LaPdP [P63/mmc], (11-20) surface, 4.2 Å film by HSE06 (remark: doubtful: it includes the strain energy of another functional's geometry) => specific surface energy 1.19 J/m^2
ScInGa₂N₄ [C2/m] by HSE03 => calculated bandgap energy 2.48 eV
Ca₃InGa(001) surface [Cmcm], 7.9 Å slab by HSE06 => work function φ 3.25 eV
HfPtNiIn [F4̄3m] by r2SCAN => lattice parameter a 6.427 angstrom, crystal density 13.69 g/cm3, mean nearest-neighbour (NN) spacing 2.783 angstrom, shortest interatomic contact 2.783 angstrom
Sr3Nb2O7 [I4/mmm], V substituting for Nb, 1 in 4 by optB86b-vdW (remark: doubtful: it includes the strain energy of another functional's geometry) => substitution energy -0.36 eV
MnRuNiAl [F4̄3m] by r2SCAN => lattice parameter a 5.875 angstrom
CuGaCl₂I₂ [P1], Se_Cl (site 1 of 2), substitution level 1/12 by HSE06 => lattice parameter a 6.329 angstrom, cell length b 6.362 angstrom, c lattice constant 6.637 angstrom, mean dopant–neighbour distance over the 2 closest atoms 2.322 angstrom, change in average atomic volume -0.433 %
lithium chromate [R3̄], F_O (site 3 of 4), substitution level 1/24 by PBEsol => net spin magnetisation per cell 1 μ_B, maximum local spin moment 0.704 μ_B
Ru5PdGa5Pb [P1], far pair by HSEsol (remark: doubtful: it includes the strain energy of another functional's geometry) => energy of the pair relative to the two isolated defects 0.029 eV
Ta₂AlC [R3m], Hᵢ⁰, 28-atom supercell by r2SCAN => largest displacement of a host atom 0.095 angstrom
Fe2Co5Ni [I4/mmm], neutral Ni-on-Co antisite (next to 8 Co and 4 Fe), 32-atom cell by r2SCAN (remark: doubtful: two programs disagree under PBEsol) => DOS near EF (about ±0.4 eV) 0.718 states/eV per atom, spin polarization near the Fermi level -64.47 %
Rh6CuAl5 [Cmmm], (010) surface, 12.6 Å film by HSE06 (remark: doubtful: it includes the strain energy of another functional's geometry) => specific surface energy 2.36 J/m^2
In₄P₃Sb [P1], Sn_In (site 1 of 8), substitution level 1/16 by HSE06 (remark: doubtful) => net spin magnetisation per cell 0.000 μ_B, maximum local spin moment 0.000 μ_B
Lu₂ScAlO₆ [R3], Pb_Sc, substitution level 1/4 by PET-OMat-S (machine-learned potential) => substitution energy 7.49 eV
manganese selenide [Pmm2], Ga_Mn (7-fold site), substitution level 1/12 by PBEsol => net spin magnetisation per cell 4 μ_B, maximum local spin moment 3.735 μ_B
Hf₄AuS₈ [F4̄3m] by PBEsol => lattice parameter a 10.39 angstrom, crystal density 6.919 g/cm3, mean nearest-neighbour (NN) spacing 2.477 angstrom, shortest interatomic contact 2.394 angstrom
CaP4 [P21/c], (010) surface, 5.2 Å film by r2SCAN => IP 5.33 eV
SrAu₄ZnIn(100) surface [I4̄m2], 7.1 Å slab by PBEsol => specific surface energy 0.90 J/m^2
SrAuP(010) surface [Cmc2₁], 11.5 Å slab by MS1 (remark: doubtful: it includes the strain energy of another functional's geometry) => specific surface energy 0.67 J/m^2
Ga₂Al₂N₃P [R3m], P_Ga⁰ (next to 1 N), 32-atom supercell by HSEsol => DOS near EF (about ±0.4 eV) 0.010 states/eV per atom
Hf₈CN₅ [P1], P_N (site 4 of 5), substitution level 1/10 by LDA => DOS near EF (about ±0.4 eV) 0.475 states/eV per atom
Ba₂LaTaO₆ [R3̄] by GW (G0W0 from PBE) => calculated widest DOS gap near the Fermi level EF 5.018 eV, calculated electronic gap between occupied and empty levels 5.018 eV
Co2PtNi4 [Imm2] by PBEsol => net spin moment 0.91 Bohr magnetons per atom
CoNi₂Cu₃Al₆ [Cmmm] by r2SCAN => lattice parameter a 5.779 angstrom, cell length b 17.36 angstrom, c lattice constant 2.927 angstrom
Sc6IrSb2 [P-62m], (10-10) surface, 19.8 Å film by r2SCAN+SOC => DOS near EF (about ±0.2 eV) 1.047 states/eV per atom
CsHgFCl₂ [P2₁/m] by r2SCAN => mean atomic volume 28.4 Å³ per atom
Mg₃PtAu₂(101) surface [P4/mmm], 12.1 Å slab by r2SCAN+SOC (remark: doubtful) => DOS near EF (about ±0.2 eV) 0.321 states/eV per atom
chalcopyrite AgGaTe2, Be substituting for Ag, 1 in 8 by MACE-MPA-0 (machine-learned potential) => substitution energy 0.38 eV
In3TiSn2O6 [C2/m] by PBEsol => net spin moment 0.07 Bohr magnetons per atom
Pt₅PdZn₂ [Pbam], V_Pt⁰ (site 2 of 3), 32-atom supercell by LDA => DOS near EF (about ±0.4 eV) 0.810 states/eV per atom
Hf₂ZrTiSi₈ [C222] by SCAN => formation enthalpy -0.48 eV per atom
CSi3 [P-4m2] by GFN1-xTB (tight binding) => mean atomic volume 16.0 Å³ per atom